Calculated properties

MgCd2ZnTe4 (space group P3m1) was studied in PBEsol, where its θD from elastic constants equals 172.4 K.
Within PBEsol, Hg4Cr2As3I3 (space group Pm) (+0.75% isotropic strain within the (100) plane) is found to have a magnetization M of 0.7 μB/atom.